First-principles data

fluorite-type Sn$_2$Pt (+1.5% uniaxial strain along [111]) was studied in LDA, where its density of states within about 0.2 eV of the Fermi level equals 0.354 states/eV per atom and its mean Fermi velocity equals 8.755 10⁵ m/s. Within GGA-PBEsol, CuAgIrRu (space group P3m1, #156) is found to have a density of states within about 0.2 eV of the Fermi level of 0.746 states/eV per atom, a mean Fermi velocity of 4.730 10⁵ m/s, a shear modulus (Hill average) of 89.18 GPa, a Young's modulus (Hill average) of 235.7 GPa, an elastic constant C11 of 423.8 GPa and an elastic constant C12 of 164.5 GPa.